First-principles data

## amorphous In-Zn-O with In:Zn = 1:2, O atom (bonded to 2 In and 2 Zn; 3.39 Å from the defect) at interstitial H (charge +1; as a hydroxyl; nearest metals Zn at 2.4 Å, Zn at 2.5 Å, Zn at 2.5 Å, In at 2.6 Å and Zn at 2.6 Å)
r²SCAN results
remark: not checked against measurements; a learned potential made the glass; without the cell's charged background, about 0.2 eV higher per unit of positive charge; with the core hole its sign may differ
O 1s binding energy shift without final-state effects, relative to the O average in the defect-free film: 0.13 eV
ΔE$_{B}$(O 1s, initial state) with respect to the same site in the defect-free cell: 0.15 eV